{"formula": "Li4Fe3Ti3Sb2O16", "sg": "P1", "xc": "r2SCAN+U", "theoretical density [g/cm³]": 4.64, "energy above the lowest-energy combination of other phases [meV atom⁻¹]": 58}
{"formula": "Na2CdCl4", "sg": "Pbam", "xc": "r2SCAN+rVV10", "shear modulus of elasticity [GPa]": 13, "Young's modulus of elasticity [GPa]": 35}